At the LAK with a full core hole on r2SCAN geometries level, an O atom (of a hydroxyl; neighbours Ga at 1.86 Å (which has 4 O), Ga at 1.88 Å (5 O); H at 0.994 Å; 0.99 Å from the defect) at interstitial H (charge +1; as a hydroxyl; nearest metals Ga at 2.5 Å, Ga at 2.6 Å, Ga at 2.8 Å, Ga at 2.9 Å and In at 3.1 Å) in amorphous indium-gallium oxide (1:2 In:Ga) (spectral broadening 1 eV, measured ZnO peak used as the energy calibration standard) (remark: not checked against measurements; a learned potential made the glass; includes a lasting rearrangement of the glass) shows a peak cross-section of the O K-edge absorption (1st of 3 peaks) of 1.13 Mb, a peak cross-section of the O K-edge absorption (2nd of 3 peaks) of 1.13 Mb and a peak cross-section of the O K-edge absorption (3rd of 3 peaks) of 0.74 Mb. At the r2SCAN level, an O atom (bonded to 4 Zn; 3.37 Å from the defect) at an O vacancy with one H 2.7 Å away (charge -1; as H on metal; the missing O was bonded to 1 In, 1 Ga and 1 Zn; the metals nearest to the vacant site are Zn at 1.8 Å, In at 1.8 Å, In at 2.8 Å, In at 2.9 Å and Ga at 3.1 Å) in amorphous 4:2:3 indium-gallium-zinc oxide (remark: not checked against measurements; a learned potential made the glass; metals trap two of the electrons, and in HSE06 such forms are almost never as stable as charge +1; without the cell's charged background, about 0.2 eV higher per unit of positive charge; with the core hole its sign may differ) shows an initial-state O 1s binding-energy shift (relative to its element's mean in the defect-free film) of -0.28 eV and an initial-state O 1s binding-energy shift (relative to the same atom without the defect) of 0.10 eV. According to HSE06 on r2SCAN geometries, an O atom (bonded to 4 In; 3.22 Å from the defect) at an O vacancy holding two H (charge +2; as one H on metal and a hydroxyl; the missing O was bonded to 2 In and 2 Zn; nearest metals Zn at 1.9 Å, In at 2.4 Å, Zn at 2.7 Å, In at 2.7 Å and Zn at 3.1 Å) in amorphous In-Zn oxide (In:Zn = 1:2) (remark: such values missed their lab check; a learned potential made the glass) has a quadrupole coupling C_Q of ¹⁷O of 2.15 MHz. At the HSE06 level, a C-on-Al substitution (CAl) in tetragonal ordered Ga$_{0.5}$Al$_{0.5}$Sb (P$\bar{4}$m2, #115) (atomically ordered alloy) (remark: this method missed its lab check) shows a highest stable charge of 1 e. According to r2SCAN with HSE06 band edges, a P-on-In substitution (PIn) in cubic ordered In$_{0.25}$Al$_{0.75}$As (P$\bar{4}$3m, #215) (atomically ordered alloy) has a transition level above valence band (+2/+1) of 0.80 eV, a transition level below conduction band (+2/+1) of 1.35 eV, a transition level above valence band (+1/0) of 1.20 eV, a transition level below conduction band (+1/0) of 0.95 eV, a transition level above valence band (0/-1) of 1.85 eV and a transition level below conduction band (0/-1) of 0.30 eV. At the PW6B95-D3(BJ)//ωB97X-D3(BJ) level, the gas-phase protolytic release of MeCpH from MeCpPtMe3 by CH$_{3}$CH$_{2}$OH, leaving Pt(CH$_{3}$CH$_{2}$O)(CH$_{3}$)$_{3}$ (MeCpH: 1-methylcyclopentadiene) (remark: the same calculation in ωB97M-V missed its lab check on transition metals' reaction enthalpies) shows a reaction enthalpy at 298 K of 146.2 kJ/mol. At the binary-encounter-Bethe (BEB) theory on G0W0 levels//ωB97X-D3(BJ) level, gaseous Hf(NHMe)(NMe2)3 (name: tris(dimethylamido)(methylamido)hafnium) (remark: not checked against measurements) shows an electron-impact ionization rate coefficient (Maxwellian electrons, kT = 2 eV) of 1.7e-15 m³/s, an electron-impact ionization rate coefficient (Maxwellian electrons, kT = 3 eV) of 1.1e-14 m³/s, an electron-impact ionization rate coefficient (Maxwellian electrons, kT = 5 eV) of 5.9e-14 m³/s and an electron-impact ionization rate coefficient (Maxwellian electrons, kT = 10 eV) of 2.8e-13 m³/s. According to RPBE, a dangling bond on Si back-bonded to one Ge, one O and one Si near the interface between SiO$_{2}$ and Si$_{0.5}$Ge$_{0.5}$(001) strained to the Si lattice (0.7 Å into the Si0.5Ge0.5 from interface 2, total charge 0, reaction: Si-H + H′2 → Si-H′ + HH′) (remark: one path at one site in one model; the products have a lower arrangement; the same calculation in HSE06 missed its lab check) has an energy of the final state relative to the neutral passivated site alone and H2 in the gas of 1.10 eV.